Within HSE06, TiRuP (P-62m) (remark: not checked against measurements; the lattice has imaginary phonons at 295 K in one or more functionals) is found to have an A_FS (sum of spin-up and spin-down) of 15.0 Å⁻², a v_F (Fermi-surface average) of 3.08 ×10⁵ m/s and an electronic density of states at the Fermi energy, N(E_F) of 0.486 states/(eV atom).
Within HSE06, OsHfGe (P-62m) (remark: not checked against measurements; the lattice has imaginary phonons at 295 K in one or more functionals) is found to have an A_FS (sum of spin-up and spin-down) of 18.5 Å⁻², a v_F (Fermi-surface average) of 6.66 ×10⁵ m/s and an electronic density of states at the Fermi energy, N(E_F) of 0.318 states/(eV atom).